When Ag1 B3 La2 Na2 O9 [No. 46] is calculated with r2SCAN, the shear modulus is 43 GPa and the Young's modulus is 111 GPa.